First-principles data

compound; space group; method; result
ScTi2; Cmcm; DFT-r2SCAN; "nearest neighbours (Ti–Ti) 2.85 Å; nearest neighbours (Sc–Ti) 3.00 Å"
Nd10S19; No. 86; DFT-r2SCAN; "nearest neighbours (S–S) 2.14 Å; nearest neighbours (Nd–S) 2.86 Å"
Eu2CoAl4Ge2; I4/mmm; DFT-r2SCAN; "nearest neighbours (Co–Al) 2.45 Å; nearest neighbours (Al–Ge) 2.74 Å; nearest neighbours (Eu–Ge) 3.02 Å"
FeB-type ThSi; -; DFT-r2SCAN; "nearest neighbours (Si–Si) 2.62 Å; nearest neighbours (Th–Si) 3.06 Å"
La6Zn5Ga; No. 65; DFT-r2SCAN; "nearest neighbours (La–Zn) 3.22 Å; nearest neighbours (La–Ga) 3.24 Å"
W5MoAl2; P-4m2; DFT-r2SCAN; "nearest neighbours (W–Mo) 2.47 Å; nearest neighbours (W–W) 2.49 Å; nearest neighbours (W–Al) 2.77 Å"
C11H10O2; No. 4; r2SCAN+rVV10; "nearest neighbours (H–O) 0.99 Å; nearest neighbours (C–H) 1.08 Å; nearest neighbours (C–O) 1.36 Å; nearest neighbours (C–C) 1.37 Å"
K2Na3TlO4; Pnnm; DFT-r2SCAN; "nearest neighbours (Tl–O) 2.15 Å; nearest neighbours (Na–O) 2.21 Å; nearest neighbours (K–O) 2.76 Å"